| formula | symmetry | case | functional | result |
|---|---|---|---|---|
| Cs₃AsSe₄ | Pnma | (011) face, terminated by a half-occupied layer of Se over Se | r2SCAN+rVV10 | outer atoms move out from slab middle (Se) 0.10 Å |
| alpha-Zn2V2O7 | C2/c | (11-1) surface, ending in O over O and ZnO | DFT (r2SCAN) | outer atoms move out from slab middle (O) -0.02 Å |
| Cr₄GeTe₈ | F4̄3m | (110) face, terminated by CrTe₂ over Cr₂GeTe₄ | r2SCAN+rVV10 | outer atoms move out from slab middle (Te) 0.09 Å; outer atoms move out from slab middle (Cr) -1.38 Å |
| YVB₄ | Pbam | (211) face, terminated by YVB₄ over YVB₄ | DFT (r2SCAN) | outer atoms move out from slab middle (Y) 0.09 Å; outer atoms move out from slab middle (V) -0.09 Å |
| CaPtGa | Pnma | (001) face, terminated by Ca over Pt | DFT (r2SCAN) | outer atoms move out from slab middle (Ca) 0.00 Å |
| Ca₃Al₂N₄ | P2₁/c | (010) face, terminated by N over CaAl | DFT (r2SCAN) | outer atoms move out from slab middle (N) -0.40 Å |
| YAsP₄ | P2₁/m | (010) face, terminated by a half-occupied layer of YAs over P | DFT (r2SCAN) | outer atoms move out from slab middle (As) 0.35 Å; outer atoms move out from slab middle (Y) -0.57 Å |
| Sr₃Al₂As₄ | C2/c | (101) face, terminated by Al over As | r2SCAN+rVV10 | outer atoms move out from slab middle (Al) -0.72 Å |
| Th₅Bi₃ | P6₃/mcm | (0001) face, terminated by a half-occupied layer of Th over Th₃Bi₃ | r2SCAN+rVV10 | outer atoms move out from slab middle (Th) -0.12 Å |
| Ba5Nb2O10 | Cmc21 | (010) surface, ending in O over 2 Ba and O | DFT (r2SCAN) | outer atoms move out from slab middle (O) -0.03 Å |
| La₂RhCuZn₄ | Amm2 | (010) face, terminated by La₂RhCuZn₄ over La₂RhCuZn₄ | DFT (r2SCAN) | outer atoms move out from slab middle (Zn) -0.13 Å; outer atoms move out from slab middle (Cu) -0.03 Å; outer atoms move out from slab middle (La) -0.03 Å; outer atoms move out from slab middle (Rh) -0.12 Å |
| Bi₂CuO₄ | P4/ncc | (110) face, terminated by a half-occupied layer of Bi over 2 O | DFT (r2SCAN) | outer atoms move out from slab middle (Bi) -0.49 Å |
| HoRuSi | Pnma | (001) face, terminated by Ho over Si | DFT (r2SCAN) | outer atoms move out from slab middle (Ho) -0.05 Å |
| neighborite (NaMgF₃) | - | (001) face, terminated by 2 F over F | DFT (r2SCAN) | outer atoms move out from slab middle (F) -0.18 Å |
| ZrSe3 | P21/m | (001) surface, ending in 2 Se over Zr | r2SCAN+rVV10 | outer atoms move out from slab middle (Se) 0.01 Å |
| Sc2Ni3Si | P63/mmc | (10-12) surface, ending in Sc over 2 Ni, Sc and Ni | DFT (r2SCAN) | outer atoms move out from slab middle (Sc) -0.18 Å |
| CaMoO3 | Pnma | (100) surface, ending in 2 O over Ca | DFT (r2SCAN) | outer atoms move out from slab middle (O) -0.16 Å |
| Na3AlF6 | Immm | (001) surface, ending in NaF over NaAlF4 | DFT (r2SCAN) | outer atoms move out from slab middle (Na) -0.43 Å; outer atoms move out from slab middle (F) -0.03 Å |
| NdCu₄Al₈ | I4/mmm | (110) face, terminated by a half-occupied layer of NdCu₂ over 2 Al | DFT (r2SCAN) | outer atoms move out from slab middle (Cu) -0.36 Å; outer atoms move out from slab middle (Nd) -0.07 Å |
| Ag₂FeSnS₄ | I4̄2m | (001) face, terminated by a half-occupied layer of Ag over 2 S, pattern: 1 of 2 that end so | DFT (r2SCAN) | outer atoms move out from slab middle (Ag) -1.18 Å |
| L10 NiZn | - | (100) face, terminated by a half-occupied layer of Ni over Zn | DFT (r2SCAN) | outer atoms move out from slab middle (Ni) -0.30 Å |
| MgBr₂ | P3̄m1 | (0001) face, terminated by Br over Mg | r2SCAN+rVV10 | outer atoms move out from slab middle (Br) 0.00 Å |
| FeNb4S8 | P63/mmc | (0001) surface, ending in half a plane of Fe over 4 S | DFT (r2SCAN) | outer atoms move out from slab middle (Fe) -0.35 Å |
| Ho₂ZnS₄ | Pnma | (001) face, terminated by Zn over a half-occupied layer of S, S and 4 Ho | DFT (r2SCAN) | outer atoms move out from slab middle (Zn) -0.35 Å |